Simulation summary

* V4O9 in C2/m: r²SCAN+U and PBEsol+U band center of the strongest IR absorption 707 cm⁻¹, IR intensity of the most intense mode 2527 km/mol, sum of IR intensities 14452 km/mol, maximum polar-mode LO frequency ω_LO 1064 cm⁻¹
* ScOF in P21/c: DFT-r2SCAN band center of the strongest IR absorption 485 cm⁻¹, IR intensity of the most intense mode 577 km/mol, sum of IR intensities 2391 km/mol, maximum polar-mode LO frequency ω_LO 794 cm⁻¹
* SrGa2Se4 in Cccm: r²SCAN+rVV10 and r²SCAN band center of the strongest IR absorption 213 cm⁻¹, IR intensity of the most intense mode 490 km/mol, sum of IR intensities 1405 km/mol, maximum polar-mode LO frequency ω_LO 282 cm⁻¹
* BaGd2Si3O10 in P21/m: r²SCAN and HSE06 band center of the strongest IR absorption 900 cm⁻¹, IR intensity of the most intense mode 2006 km/mol, sum of IR intensities 12469 km/mol, maximum polar-mode LO frequency ω_LO 1077 cm⁻¹
* KZn2(BO3)Cl2 in R32: DFT-r2SCAN band center of the strongest IR absorption 1269 cm⁻¹, IR intensity of the most intense mode 2759 km/mol, sum of IR intensities 4146 km/mol, maximum polar-mode LO frequency ω_LO 1330 cm⁻¹
* LiZn(CO3)(OH) in Pmn2_1: DFT-r2SCAN band center of the strongest IR absorption 1466 cm⁻¹, IR intensity of the most intense mode 1438 km/mol, sum of IR intensities 5277 km/mol, maximum polar-mode LO frequency ω_LO 3512 cm⁻¹
* CaCrP2O7 in P-1: r²SCAN+U and HSE06 band center of the strongest IR absorption 1122 cm⁻¹, IR intensity of the most intense mode 1282 km/mol, sum of IR intensities 7779 km/mol, maximum polar-mode LO frequency ω_LO 1244 cm⁻¹
* Ga2(SeO4)3 in R-3: DFT-r2SCAN band center of the strongest IR absorption 872 cm⁻¹, IR intensity of the most intense mode 1976 km/mol, sum of IR intensities 9564 km/mol, maximum polar-mode LO frequency ω_LO 1009 cm⁻¹
* K2MoO2S2 in C2/c: r²SCAN+rVV10 and r²SCAN band center of the strongest IR absorption 850 cm⁻¹, IR intensity of the most intense mode 628 km/mol, sum of IR intensities 2167 km/mol, maximum polar-mode LO frequency ω_LO 909 cm⁻¹
* CaY2MoO6 in P1: r²SCAN+U and HSE06 band center of the strongest IR absorption 414 cm⁻¹, IR intensity of the most intense mode 1759 km/mol, sum of IR intensities 9314 km/mol, maximum polar-mode LO frequency ω_LO 684 cm⁻¹
* Ni2V2O7 in C2/m: r²SCAN+U and HSE06 band center of the strongest IR absorption 743 cm⁻¹, IR intensity of the most intense mode 3652 km/mol, sum of IR intensities 15567 km/mol, maximum polar-mode LO frequency ω_LO 1045 cm⁻¹
* Mn3(PO4)2 in P2_1/c: r²SCAN+U and HSE06 band center of the strongest IR absorption 1012 cm⁻¹, IR intensity of the most intense mode 1725 km/mol, sum of IR intensities 8550 km/mol, maximum polar-mode LO frequency ω_LO 1128 cm⁻¹
* Sr2MgIrO6 in I4/m: r²SCAN and HSE06 band center of the strongest IR absorption 654 cm⁻¹, IR intensity of the most intense mode 2783 km/mol, sum of IR intensities 9378 km/mol, maximum polar-mode LO frequency ω_LO 764 cm⁻¹
* Ag2PdSnF8 in P-1: DFT-r2SCAN band center of the strongest IR absorption 506 cm⁻¹, IR intensity of the most intense mode 444 km/mol, sum of IR intensities 2303 km/mol, maximum polar-mode LO frequency ω_LO 607 cm⁻¹
* Al2TeS4 in I4/m: DFT-r2SCAN band center of the strongest IR absorption 417 cm⁻¹, IR intensity of the most intense mode 1874 km/mol, sum of IR intensities 4324 km/mol, maximum polar-mode LO frequency ω_LO 501 cm⁻¹
* LaZnB5O10 in P2_1/c: DFT-r2SCAN band center of the strongest IR absorption 884 cm⁻¹, IR intensity of the most intense mode 1490 km/mol, sum of IR intensities 15883 km/mol, maximum polar-mode LO frequency ω_LO 1466 cm⁻¹